Calculated properties

Compound  Case  Theory  Remark  Smallest bond length d(Rh–Rh) [Å]  Maximum Rh–Rh bond length [Å]  Rh–O bond length to the adsorbate [Å]
adsorbate-free Rh(111)  surface Rh atom (bonded to 9 Rh, and to O of the adsorbate; level with the adsorbate-free surface's top heavy atom) beside intact adsorbed dicobalt hexacarbonyl tert-butylacetylene, areal coverage of 1.01 per square nanometer  r2SCAN+rVV10  at best metastable, as a reacted form is lower  2.60  2.74  2.39